DFT results

- SiO$_2$ layer on Si$_{0.5}$Ge$_{0.5}$(001) strained to match silicon in-plane, Si dangling bond (backed by two Si and one Ge, a model of the Pb1 centre) near the interface, 1.0 Å into the Si0.5Ge0.5 from interface 1, total charge +1, reaction: Si-H + H in a bond of the channel → bare Si + H2: hybrid DFT (HSE06) (remark: one path at one site in one model; this method missed its lab check) transition state energy (E$_{TS}$) with respect to the isolated neutral DB, gaseous H$_2$ and a hole at the Si$_{0.5}$Ge$_{0.5}$ valence band edge 1.03 eV, final-state energy relative to the isolated neutral dangling bond, gas-phase H$_2$ and a hole at the Si$_{0.5}$Ge$_{0.5}$ VBM 0.33 eV
- P substituting for one Si atom at a depth of 4.9 Å in Ni/Si-terminated NiSi(111), axes b < a < c: BEEF-vdW on rescaled rev-vdW-DF2 geometries (remark: the same calculation in rev-vdW-DF2 missed its lab check on pure metals) energy change on replacing one silicon atom with phosphorus drawn from gaseous PH$_3$ less 3/2 H$_2$, the removed atom going to solid silicon 0.01 eV
- otherwise hydrogen-terminated Si(001) 2x1 surface, reaction Si2H6(g) → SiH3* + SiH3* (dissociative adsorption; SiH3 goes to the Si atom and SiH3 to the Sn atom) at the two atoms of one dimer (bare Si and bare Sn), 2.36 nm² cell: HSE06-D3(BJ)//r2SCAN+rVV10 (remark: r2SCAN+rVV10 missed its lab check on barriers; one fragment hasn't reached its own site) E$_a$ (relative to the adsorbed state) 0.37 eV, E$_{TS}$ − E(separated reactants) -0.32 eV, overall energy barrier (largest rise from any state to a later one) 0.37 eV
- SrOs$_2$P$_2$ in I4/mmm, no. 139, r2SCAN structure: PBEsol + Boltzmann transport with a constant mean free path (remark: not checked against measurements) three-axis-averaged transverse orbital Δρ/ρ(0) at Bℓ = 100 T nm (ℓ the mean free path) 0.37 %, three-axis-averaged transverse orbital Δρ/ρ(0) at Bℓ = 1000 T nm (ℓ the mean free path) 20 %, ordinary (orbital) longitudinal magnetoresistance averaged over three axes at a field–mean-free-path product of 100 T nm 0.052 %, ordinary (orbital) longitudinal magnetoresistance averaged over three axes at a field–mean-free-path product of 1000 T nm 1.9 %
- amorphous Al2O3 with 7.2 OH per nm², reaction [C6H4N3]* + Mo(CO)6 → [C6H4N3]Mo(CO)5* + CO at a full inhibitor layer of benzotriazole (bound by benzotriazole + OH* → C6H4N3* + H2O; 3.6 per nm²), 1.11 nm² cell: optB88-vdW//r2SCAN+rVV10 (remark: not checked against measurements; one patch of a glass that a learned potential made; the slab has a lower form) energy of the transition state with respect to the separated reactants 0.94 eV, activation energy E$_a$ referenced to the adsorbed state 1.69 eV, E(adsorbed products) − E(separated reactants) 0.04 eV, reaction energy between isolated reactants and isolated products 0.29 eV
- reaction Rh(EtCp)(cod)* → Rh(cod)* + (EtCp)* on Rh(211), cod: 1,5-cyclooctadiene: optB88-vdW//rev-vdW-DF2 (remark: this method puts whole depositions too far uphill) ΔE$_r$ (each adsorbed species calculated separately) -1.74 eV
- amorphous InGaZnO4, O atom (bonded to 2 In, 1 Ga and 1 Zn; 3.10 Å from the defect) at interstitial H (charge -1; as H on metal; nearest metals In at 1.8 Å, In at 2.0 Å, Ga at 3.0 Å, Ga at 3.0 Å and In at 3.1 Å): LAK on r2SCAN geometries (remark: such values missed their lab check; a learned potential made the glass; usually not the lowest form at this charge; includes a lasting rearrangement of the glass) NQCC C_Q for ¹⁷O -2.15 MHz
- orthorhombic Pca2₁ HfO$_2$, (111) film at 0% biaxial strain, uniform polarization reversal with oxygen crossing the cation planes, through Pbcm: r2SCAN+rVV10 (remark: not checked against measurements) ferroelectric switching barrier 171.1 meV per formula unit, P$_s$ along c (ΔP/2) 68.1 μC/cm², spontaneous polarisation normal to the film surface, P$_s$,⊥ 39.7 μC/cm²
- bare Cu(111), reaction HfCl4 → HfCl3* + Cl* at a full inhibitor layer of 2,2,6,6-tetramethyl-3,5-heptanedione (enol) (bound by Hthd → C11H19O2* + ½ H2; 1.3 per nm²), less one molecule per cell,, 1.48 nm² cell, gas at 10 Pa: transition-state theory on rev-vdW-DF2//r2SCAN+rVV10 (remark: not checked against measurements; with estimated vibrations) Arrhenius parameter E$_a$ for the rate constant from the adsorbed state at 250 °C 0.18 eV, base-10 logarithm of the unimolecular rate constant from the adsorbed state in s⁻¹ at 250 °C 11.4, common logarithm of the rate coefficient for the reverse process (per second) at 250 °C 11.5, log10 of the one-way (forward) rate per site in s⁻¹ at 250 °C, with no reverse reaction 4.1
- hydrogen-passivated silicon (001) 2×1 surface at +3.0% strain parallel to the surface, reaction PH3(g) + H* → PH2* + H2(g) (exchange with a surface group; the two bonds swap partners) at a surface Si atom, 2.51 nm² cell: r2SCAN+rVV10 d(P–Si) at the TS (bond formed) 2.33 Å, d(H–H) at the TS (bond formed) 1.28 Å, d(P–H) at the TS (bond cleaved) 1.53 Å, d(Si–H) at the TS (bond cleaved) 1.81 Å, lower bound on the imaginary vibrational wavenumber of the transition state 1370 cm-1
- surface reaction Ti(NH)F$_4$_ads → TiF$_4$_ads + NH_ads at the N/Ti-terminated (100) surface of TiN: optB88-vdW//rev-vdW-DF2 (remark: this method puts whole depositions too far uphill) ΔE$_r$ (each adsorbed species calculated separately) 0.79 eV
- the reaction AlCl3I* → AlCl2I* + Cl* on Al-terminated θ-CuAl2(001): r2SCAN+rVV10//rev-vdW-DF2 (remark: the same calculation in rev-vdW-DF2 missed its lab check) activation energy from the adsorbed reactant 0.12 eV
- Ru in P6$_3$/mmc, no. 194, Pb substituting for Ru at the unstable stacking fault for 1/3[$\bar{1}$2$\bar{1}$0] slip on (10$\bar{1}$0): RPBE on r2SCAN geometries (remark: not checked against measurements) E$_{seg}$ at the site nearest the fault plane, negative for binding -0.916 eV
- amorphous In-Ga-Zn-O (In:Ga:Zn = 1:3:2), O atom (neighbours Zn at 2.00 Å (which has 5 O), Ga at 2.00 Å (5 O), Zn at 2.01 Å (4 O), Zn at 2.04 Å (5 O)), defect-free, quenched sample 4, rearranged to a lower form, 1 eV broadening, energy scale calibrated to ZnO's measured peak: r2SCAN with half a core hole (remark: such values missed their lab check; a learned potential made the glass) O K-edge absorption threshold (taken at a cross-section of 0.25 Mb) 532.11 eV, center of gravity of the O K-edge absorption from 528 to 548 eV 539.20 eV, O K-edge NEXAFS peak position (1st of 3) 534.8 eV, energy of the 2nd of 3 peaks in the O K-edge XANES 537.3 eV, O K-edge absorption peak energy (3rd of 3 peaks) 540.2 eV
- gas-phase dissociative electron attachment e⁻ + SnMe(NH2)2 → Sn(NH2)2 + CH3⁻: CCSD(T)//ωB97X-D3(BJ) (remark: not checked against measurements) thermochemical threshold E$_{th}$(0 K) 0.76 eV
- amorphous SiO$_2$ surface bearing 4.1 OH groups per nm², MoO2Cl2 adsorbed on a full inhibitor layer of butanoic acid (bound by nPrCOOH + OH* → C4H7O2* + H2O; 3.4 per nm²), 1.45 nm² cell: transition-state theory on HSE06-D3(BJ)//r2SCAN+rVV10 (remark: not checked against measurements; one patch of a glass that a learned potential made; the slab has a lower form; with estimated vibrations) Arrhenius activation energy for molecular desorption (400 °C) 0.84 eV, log10(k$_{des}$/s⁻¹) for molecular desorption at 250 °C 9.8, log10(k$_{des}$/s⁻¹) for molecular desorption at 400 °C 11.7, log10(k$_{des}$/s⁻¹) for molecular desorption at 550 °C 12.8
- NH$_3$(ads) on Mo(110) precovered with cyclopentadienyl (Cp) groups at 1.7 per nm², 1.75 nm² cell: rev-vdW-DF2 q$_{Bader}$(ads) 0.02 e, change in surface work function after adsorption -0.27 eV, upper end of the adsorbate's harmonic vibrational spectrum 3423 cm-1
- non-crystalline Ga-Zn oxide of metal composition Ga:Zn = 2:1, Ga atom (bonded to 5 O; 2.71 Å from the defect) at interstitial H (charge +1; as a hydroxyl; nearest metals Ga at 2.4 Å, Zn at 2.5 Å, Ga at 2.7 Å, Ga at 2.8 Å and Zn at 2.8 Å): DFT (r2SCAN) (remark: not checked against measurements; a learned potential made the glass; without the cell's charged background, about 0.2 eV higher per unit of positive charge; with the core hole its sign may differ) initial-state Ga 1s core-level shift (CLS) from the mean Ga binding energy in the defect-free film 0.23 eV, initial-state contribution to the Ga 1s binding energy shift, referenced to the same atom with no defect present 0.28 eV
- Co (bulk) in P63/mmc, etch reaction Co(s) + PF3(g) → Co(PF3)(g): RPBE//r2SCAN+rVV10 (remark: only r2SCAN+rVV10 has a lab check's verdict; another spin state is close in energy) overall reaction energy per atom removed 3.16 eV
- free pair of neutral calcium and titanium atoms, lowest electronic state found, relative to the separate atoms: scalar-relativistic MP2 (remark: not checked against measurements) V(r = 0.25 Å) 5373.0 eV, V(r = 0.3 Å) 3529.0 eV, V(r = 0.35 Å) 2406.2 eV, V(r = 0.4 Å) 1686.3 eV, V(r = 0.45 Å) 1216.9 eV, V(r = 0.5 Å) 905.6 eV
- wurtzite AlN in P63mc, vacancy of Al next to interstitial H, charge -2, Cs symmetry, local vibrational mode: the 3rd highest of 3, a bend or wag of H across its bond to N: DFT (r2SCAN) mode kinetic energy fraction on the defect H 0.80, mode kinetic energy fraction on N at 1.03 Å from the defect's H 0.12, tilt of the defect H atom's oscillation direction away from the c-axis 87 deg
- diamond-cubic Ge, $\mathrm{V_{Ge}}$ center, at the measured lattice, charge -1, spin 1/2, about Cs symmetry, nucleus: Ge with 4 Ge at 2.45 to 2.49 Å, 2.49 Å from the atom with the most spin: r2SCAN on HSE06 geometries (remark: probably depends on the cell's size; sensitive to the k-mesh) atomic spin population (Voronoi partitioning) 0.027 electrons
- PtSe$_2$-on-GaSe bilayer (parallel, AbbA BcA → AbbA CaB sliding), sites lettered from the bottom, anions in capitals, strained to a common lattice: DFT (LDA) (remark: not checked against measurements) peak interlayer shear stress (out of AbbA CaB stacking) 426 MPa
- HfO$_2$/SiO$_2$ on (001) Si$_{0.5}$Ge$_{0.5}$ coherently strained to silicon, Ge atom (bonded to 2 Si at 2.33 to 2.37 Å and 2 Ge at 2.39 to 2.42 Å; 1.9 Å into the Si0.5Ge0.5 from the Si0.5Ge0.5/SiO2 interface at the channel's lower face) in a stack: hybrid DFT (HSE06) (remark: one small model of the interface; the alloy is an ordered stand-in) germanium partial atomic charge (IAO scheme, ground state) -0.15 e